First-principles data

compound	case	functional	remark	mean bond length in cation plane 7 from the higher-E$_{vac}$ surface [angstrom]
antipolar Pbca Hf$_{0.5}$Zr$_{0.5}$O$_{2}$ (011) slab in vacuum (7 cation layers)	10.0 x 5.2 x 5.1 Å reference cell for hkl, interleaved Hf and Zr planes, uncovered surfaces	r2SCAN+rVV10	not checked against measurements	2.041